* atomic B on the Al-terminated γ-TiAl(110) surface, indices of the four-atom cell, 1.5 B atoms/nm², most stable site: rev-vdW-DF2 wavenumber ν̃ of the lowest of three localised boron vibrations in a static lattice 388 cm^-1, ν<sub>mid</sub>(B) (middle of 3 modes, fixed host) 470 cm^-1, largest of the three boron vibration frequencies in the rigid-lattice approximation 580 cm^-1